First-principles data

[RPBE on rescaled r2SCAN geometries] NiSi (space group Pnma), free-standing 0.84 nm thick (001) film, 12 atomic layers, both faces Si-terminated and cut 0.59 Å above the next Ni layer, with 5.9 O atoms/nm² adsorbed in an ordered layer on the top face: density of states at the Fermi energy per conductor atom = 0.402 states/(eV atom)
[PBEsol on rescaled r2SCAN geometries] Cu (copper) (space group Fm-3m), freestanding (100) thin film (t = 3.04 nm), 17 monolayers: electronic density of states at the Fermi energy, N(EF) = 0.310 states/(eV atom)
[RPBE on rescaled r2SCAN geometries] NiAl (nickel monoaluminide) (space group Pm-3m), freestanding (100) thin film (t = 1.29 nm), 9-atomic-layer slab, Al termination on both surfaces, ordered F overlayer adsorbed on the upper one at a coverage of 6.1 atoms/nm²: density of states at the Fermi energy per conductor atom = 0.549 states/(eV atom)
[RPBE on rescaled r2SCAN geometries] Os (osmium) (space group P6_3/mmc), freestanding (10-10) thin film (t = 0.47 nm), 4 atomic planes, both surfaces ending in Os 0.79 Å above the adjacent plane as cut: electronic density of states at the Fermi energy, N(EF) = 1.19 states/(eV atom)
[PBEsol + non-self-consistent spin-orbit coupling on rescaled r2SCAN geometries] RhSi (rhodium silicide) (space group P2_13), suspended 0.75 nm diameter [111]-oriented nanowire, 28-atom Rh14Si14 repeat unit (remark: partly reconstructed from the ideal cut): broadened density of states at the Fermi level (EF in the band gap) = 0.133 states/(eV atom)
[RPBE on rescaled r2SCAN geometries] TiSi2 (space group Fddd), free-standing 0.41 nm thick (010) film, with a the shortest axis and c the longest, 6 atomic layers, both faces Si-terminated and cut 0.72 Å above the next Ti layer (remark: partly reconstructed from the ideal cut): electronic density of states at the Fermi energy, N(EF) = 0.444 states/(eV atom)
[PBEsol] IrSi (iridium monosilicide) (space group Pnma), random distribution of iridium vacancies, c = 12.0/100 per lattice site, or 24% relative to Ir sites only (remark: a cell changed shape, which a film might not allow): electronic density of states at the Fermi energy, N(EF) = 0.27 states/(eV atom)
[r2SCAN] Mo (molybdenum) (space group Im-3m), suspended 1.01 nm diameter [100]-oriented nanowire, 16 atoms per unit cell: electronic density of states at the Fermi energy, N(EF) = 1.13 states/(eV atom)
[r2SCAN] Ir (iridium) (space group Fm-3m), freestanding (100) thin film (t = 0.77 nm), 4 atomic planes, ordered array of 6.7 H adatoms per nm² on the upper surface: density of states at the Fermi energy per conductor atom = 1.22 states/(eV atom)
[r2SCAN on PBEsol geometries] amorphous Zr4Al3, melt-quenched (remark: a learned potential made the glass): D(EF) = 0.75 states/(eV atom), energy above the P6/mmm crystal = 0.233 eV/atom
[r2SCAN on PBEsol geometries] WSi2 (tungsten disilicide) (space group I4/mmm), random distribution of silicon vacancies, c = 3.2/100 per lattice site, or 5% relative to Si sites only: electronic density of states at the Fermi energy, N(EF) = 0.35 states/(eV atom)
[PBEsol on rescaled r2SCAN geometries] Ta (tantalum) (space group Im-3m), suspended 1.09 nm diameter [110]-oriented nanowire, 24 atoms per unit cell (remark: functionals differ widely on its moments): electronic density of states at the Fermi energy, N(EF) = 1.14 states/(eV atom)
[PBEsol on rescaled r2SCAN geometries] IrAl (space group Pm-3m), freestanding (110) thin film (t = 0.42 nm), 2 monolayers: electronic density of states at the Fermi energy, N(EF) = 0.682 states/(eV atom)
[r2SCAN on PBEsol geometries] Ti36Al54C10 as a non-crystalline solid, quenched from the melt (remark: some light atoms bonded to each other; a learned potential made the glass): D(EF) = 0.56 states/(eV atom)
[RPBE on rescaled r2SCAN geometries] CoSi2 (cobalt disilicide) (space group Fm-3m), freestanding (100) thin film (t = 0.71 nm), 5 atomic layers, symmetric Si termination: electronic density of states at the Fermi energy, N(EF) = 0.372 states/(eV atom)
[r2SCAN] RuSi (ruthenium monosilicide) (space group Pm-3m), suspended 0.43 nm diameter [111]-oriented nanowire, 6-atom Ru3Si3 repeat unit (remark: magnetic here, unlike the bulk, perhaps spuriously): electronic density of states at the Fermi energy, N(EF) = 0.568 states/(eV atom)
[PBEsol + non-self-consistent spin-orbit coupling on rescaled r2SCAN geometries] Ru (ruthenium) (space group P6_3/mmc), freestanding (11-20) thin film (t = 1.22 nm), 9 monolayers (remark: functionals differ widely on its moments): electronic density of states at the Fermi energy, N(EF) = 1.14 states/(eV atom)
[PBEsol on rescaled r2SCAN geometries] MoP (molybdenum phosphide) (space group P-6m2), freestanding (11-20) thin film (t = 0.65 nm), 4 monolayers: electronic density of states at the Fermi energy, N(EF) = 0.712 states/(eV atom)
[r2SCAN] NbP (space group I41md), free-standing 0.67 nm thick (100) film, 4 atomic layers: electronic density of states at the Fermi energy, N(EF) = 0.601 states/(eV atom)
[r2SCAN] TiAl (titanium aluminide) (space group P4/mmm), suspended 0.45 nm diameter [100]-oriented nanowire, indices of the four-atom cell, 4 atoms per repeat, as Al2Ti2 (remark: magnetic here, unlike the bulk, perhaps spuriously): electronic density of states at the Fermi energy, N(EF) = 0.767 states/(eV atom)
[RPBE on rescaled r2SCAN geometries] CoSi (cobalt monosilicide) (space group P2_13), freestanding (100) thin film (t = 0.22 nm), 4 atomic planes, top and bottom Co/Si-terminated and truncated 0.87 Å above the next Co/Si plane (remark: the relaxation wasn't fully converged; functionals differ widely on its moments): electronic density of states at the Fermi energy, N(EF) = 0.677 states/(eV atom)
[LDA on PBEsol geometries] Ni2Al3 (space group P-3m1), nickel atoms randomly occupying aluminum lattice sites, c = 12.0/100 per lattice site, or 20% relative to Al sites only: electronic density of states at the Fermi energy, N(EF) = 0.54 states/(eV atom)
[RPBE on rescaled r2SCAN geometries] Nb (niobium) (space group Im-3m), freestanding (110) thin film (t = 1.17 nm), 5 monolayers: electronic density of states at the Fermi energy, N(EF) = 1.38 states/(eV atom)
[r2SCAN] Al3Sc (scandium trialuminide) (space group Pm-3m), freestanding (110) thin film (t = 0.72 nm), 5-atomic-layer slab, Al termination on both surfaces, ordered H overlayer adsorbed on the upper one at a coverage of 4.2 atoms/nm²: density of states at the Fermi energy per conductor atom = 0.412 states/(eV atom)
[r2SCAN on PBEsol geometries] Ti54B36N10 as a non-crystalline solid, quenched from the melt (remark: some light atoms bonded to each other; a learned potential made the glass): D(EF) = 0.55 states/(eV atom)
[LDA on PBEsol geometries] HfSi (space group Pnma), randomly placed Hf atoms on Si sites, 6.2 per 100 lattice sites, or 12% of the Si sites: electronic density of states at the Fermi energy, N(EF) = 0.49 states/(eV atom)
[PBEsol on rescaled r2SCAN geometries] CuAl2 (space group I4/mcm), free-standing 0.99 nm thick (110) film, 9 atomic layers, both faces Al-terminated and cut 1.35 Å above the next Al layer, with 4.9 F atoms/nm² adsorbed in an ordered layer on the top face: density of states at the Fermi energy per conductor atom = 0.359 states/(eV atom)
[r2SCAN on PBEsol geometries] Rh (rhodium metal) (space group Fm-3m), silicon atoms randomly occupying rhodium lattice sites, N_defects/N_sites = 2.9/100: electronic density of states at the Fermi energy, N(EF) = 1.1 states/(eV atom)
[LDA on PBEsol geometries] MoSi2 as a non-crystalline solid, quenched from the melt (remark: a learned potential made the glass): D(EF) = 0.39 states/(eV atom), energy above the I4/mmm crystal = 0.439 eV/atom
[r2SCAN] W (tungsten) (space group Im-3m), suspended 1.01 nm diameter [100]-oriented nanowire, 16 atoms per unit cell: electronic density of states at the Fermi energy, N(EF) = 0.926 states/(eV atom)
[r2SCAN on PBEsol geometries] TaC (tantalum carbide) (space group Fm-3m), ruthenium atoms randomly occupying tantalum lattice sites, c = 12.0/100 per lattice site, or 24% relative to Ta sites only: electronic density of states at the Fermi energy, N(EF) = 0.25 states/(eV atom)
[RPBE on rescaled r2SCAN geometries] RuAl (ruthenium aluminide) (space group Pm-3m), suspended 1.33 nm diameter [111]-oriented nanowire, 54-atom Al27Ru27 repeat unit (remark: functionals differ widely on its moments): electronic density of states at the Fermi energy, N(EF) = 1.15 states/(eV atom)